First-principles data

β-AgMgSb (P4/nmm), Bi substituting for Sb, 1 in 8 by revPBE (remark: doubtful: it includes the strain energy of another functional's geometry) => energy of substitution 0.17 eV